When a surface Si atom (bonded to 3 Si, and to C of the adsorbate; 0.6 Å below the adsorbate-free surface's top heavy atom; one of 2 alike) beside intact adsorbed CH2 on Si(100)-(2×1), with one H on each dimer atom (coverage 0.85 per nm²) is calculated with r²SCAN ΔSCF on r²SCAN+rVV10 geometries (remark: at best metastable, as a reacted form is lower; a bond of the surface opens), the core-level Si 2p3/2 binding energy (from the vacuum level of the adsorbate-free surface, calibrated to one measured line) is 104.04 eV, the core-level Si 2p3/2 binding-energy shift (relative to the substrate's own line) is 0.19 eV, the initial-state part of the Si 2p3/2 shift (relative to the substrate's own line) is 0.06 eV and the final-state (screening) part of the Si 2p3/2 shift (relative to the substrate's own line) is 0.13 eV.
When a Si atom (in a molecule with no bond to the surface; bonded to N and 3 C) of intact adsorbed SiMe3(NMe2) on α-cristobalite SiO2(101) with 4.9 single silanols per nm² (coverage 0.61 per nm²) is calculated with PBEsol ΔSCF on r²SCAN+rVV10 geometries (remark: its lab check passed, but had no case like this), the core-level Si 2p3/2 binding energy (from the vacuum level of the adsorbate-free surface, calibrated to one measured line) is 106.08 eV and the core-level Si 2p3/2 binding-energy shift (relative to the substrate's own line) is -2.32 eV.